DFT results

Within PET-MAD-S 1.6 (machine-learned potential), SrLuAl4Ge4 (strontium lutetium aluminum germanide) [P2/m] is found to have an atomic volume of 21.5 Å³ per atom.

In3Al3N4As2 [P3m1] (+1.5% biaxial strain in the (0001) plane) was studied in DFT (r2SCAN), where its lattice constant a equals 3.676 Å, its cell parameter along the c axis equals 17.56 Å, its density equals 5.103 g cm⁻³, its mean NN distance equals 2.119 Å, its distance from arsenic to the closest atom in its first coordination shell equals 2.348 Å and its distance from As to its farthest first-shell neighbor equals 2.647 Å.

GeS [R3m] was studied in AM05 (remark: without LO-TO splitting), where its highest phonon wavenumber at q = 0 (without LO–TO splitting) equals 173 cm-1.

TiTaAg2 intermetallic [P4/mmm] was studied in DFT (PBE), where its net spin moment equals 0.19 μB per atom.

Within rev-vdW-DF2, MoWP2I2 [P-6m2] is found to have a lattice constant a of 3.375 Å, a cell parameter along the c axis of 12.36 Å, a density of 8.110 g cm⁻³ and a mean NN distance of 2.626 Å.

Within DFT (LDA), BaPI [Cc] (-2.4% biaxial strain parallel to (100)) is found to have a calculated Eg (direct) of 0.192 eV.

Li2FeCuO4 (lithium iron copper oxide) [I-4m2] (under uniaxial strain of -0.5% in the [001] direction) was studied in PET-OMat-S (machine-learned potential), where its energy relative to the unstrained structure equals 0.101 meV/atom and its uniaxial stress σ (positive in tension) equals -0.733 GPa.

Within hybrid DFT (HSE06), a 2D sheet of Nb2SSe3 (remark: doubtful: this k-mesh is coarse for a metal) is found to have an E_vac − EF of 5.89 eV.